Calculated properties

Ca₂ZnIrO₆ [#12] by r2SCAN and HSE06 => maximum polar-mode LO frequency ωLO 765 cm⁻¹
ordered In₀.₅Ga₀.₅F₂ [#15] by r2SCAN => largest phonon frequency in the Brillouin zone 599 cm⁻¹, phonon band center 243 cm⁻¹, Debye temp. (from avg. phonon frequency) 466 K, largest phonon DOS gap 0 cm⁻¹, vibrational energy at 0 K 45.2 meV per atom, cv at 298 K 0.498 kJ/(kg K)